Simulation summary

| Formula | Symmetry | Case | experimental value | Functional | Calculated energy band gap [eV] |
|---|---|---|---|---|---|
| CrPTi | P-62m, no. 189 | - | - | DFT (PBEsol) | 0.0 |
| cobalt aluminide (11-20) surface | R-3m, no. 166 | 9.4 Å thick film | bulk CoAl (Pm-3m): band gap = 0 eV (metallic, no gap) | DFT (PBEsol) | 0.0 |
| 4H-germanium (0001) surface | P63/mmc, no. 194 | slab thickness 13.4 Å, H-passivated | - | HSEsol | 0.7 |
| ordered W0.5Mo0.5Se0.5Te0.5S | P3m1, no. 156 | - | - | r2SCAN+rVV10 | 0.7 |